Compound	Space group	System	Functional	Result	lab value
Ga5AlAs6	Cm	-	SevenNet-0 (machine-learned potential)	shear modulus (Hill average) 27.53 GPa; Young's modulus (Hill average) 71.60 GPa	-
NbMo5N6	P-3m1	-	PET-OMat-S (machine-learned potential)	shear modulus (Hill average) 206.9 GPa; Young's modulus (Hill average) 514.6 GPa; elastic constant C11 514.0 GPa; elastic constant C12 203.5 GPa; elastic constant C13 217.5 GPa; elastic constant C33 753.6 GPa	-
WSTe	P63mc	-	PBE+D3(BJ)	shear modulus (Hill average) 49.08 GPa; Young's modulus (Hill average) 116.0 GPa; elastic constant C11 197.0 GPa; elastic constant C12 33.51 GPa; elastic constant C13 15.04 GPa	-
RuSi	P213	in the unit cell of CoSi	MACE-MPA-0 (machine-learned potential)	shear modulus (Hill average) 206.9 GPa; Young's modulus (Hill average) 541.0 GPa; elastic constant C11 720.5 GPa; elastic constant C12 341.4 GPa; elastic constant C44 219.4 GPa	-
zinc-blende CdS	F-43m	-	PET-OMAD-S (machine-learned potential)	shear modulus (Hill average) 16.37 GPa; Young's modulus (Hill average) 45.01 GPa; elastic constant C11 72.04 GPa; elastic constant C12 54.06 GPa; elastic constant C44 24.43 GPa; Poisson's ratio (Hill average) 0.375	CdS (P63mc): Young's modulus = 45 GPa; CdS (hexagonal, P63mc): shear modulus = 15 GPa (polycrystal, 293 K), Poisson's ratio = 0.38 (293 K, polycrystal average from single-crystal data)
ordered AlSe0.75S0.25	P3m1	-	PET-OMAD-S+D3(BJ) (machine-learned potential)	shear modulus (Hill average) 22.56 GPa; Young's modulus (Hill average) 56.55 GPa; elastic constant C11 95.79 GPa; elastic constant C12 30.74 GPa; elastic constant C13 14.91 GPa; elastic constant C33 52.24 GPa	-
hcp Ru	P63/mmc	4 GPa	GFN1-xTB (tight binding)	shear modulus (Hill average) 158.3 GPa; Young's modulus (Hill average) 389.0 GPa; elastic constant C11 452.7 GPa; elastic constant C12 129.8 GPa; elastic constant C13 118.7 GPa; elastic constant C33 511.7 GPa	Ru (P63/mmc) at ambient pressure: shear modulus = 175 GPa (298 K), Young's modulus = 431.49 GPa (polycrystal, 298 K); Ru (hcp, P63/mmc) at ambient pressure: C12 = 187.8 GPa (single crystal, 298 K, adiabatic), C33 = 624.2 GPa (single crystal, 298 K, adiabatic); Ru (hexagonal, P63/mmc) at ambient pressure: C11 = 563 GPa (single crystal, 298 K), C13 = 168 GPa (single crystal, 298 K)
ordered Ta0.6Nb0.4Ru	P2/m	-	PET-OMat-S (machine-learned potential)	shear modulus (Hill average) 86.64 GPa; Young's modulus (Hill average) 231.6 GPa; Poisson's ratio (Hill average) 0.336; longitudinal speed of sound in a polycrystal 5.246 km/s; transverse speed of sound in a polycrystal 2.606 km/s; elastic Debye temperature 345.1 K	-
K2TaSbO6	P4/mmm	-	PET-OMat-S (machine-learned potential)	shear modulus (Hill average) 115.8 GPa; Young's modulus (Hill average) 280.2 GPa	-
InAlPAs	P3m1	-	r2SCAN	shear modulus (Hill average) 37.81 GPa; Young's modulus (Hill average) 96.45 GPa; elastic constant C11 124.7 GPa; elastic constant C12 48.87 GPa; elastic constant C13 36.25 GPa	-
PbS	Fm-3m	in the unit cell of PbSe	PBE	shear modulus (Hill average) 24.11 GPa; Young's modulus (Hill average) 58.03 GPa; elastic constant C11 73.43 GPa; elastic constant C12 12.25 GPa; elastic constant C44 20.54 GPa	unstrained PbS (cubic, Fm-3m): C12 = 29.8 GPa, C44 = 24.8 GPa; unstrained PbS (galena, Fm-3m): shear modulus = 31.9 GPa (single crystal, 298 K), C11 = 127 GPa (single crystal, 298 K); unstrained PbS (rock salt, Fm-3m): Young's modulus = 70.2 GPa (ultrasonic sound velocity)
Co3Pt3Ni2	Pmm2	-	EAM (force field)	shear modulus (Hill average) 57.14 GPa; Young's modulus (Hill average) 157.1 GPa; Poisson's ratio (Hill average) 0.375; longitudinal speed of sound in a polycrystal 4.375 km/s; transverse speed of sound in a polycrystal 1.957 km/s; elastic Debye temperature 285.2 K	-